Simulation summary

Compound & Space group & Functional & Mean atomic volume [A^3/atom] \\
\hline
AlCu$_4$La & Cmmm, no. 65 & DFT-r2SCAN & 16.2 \\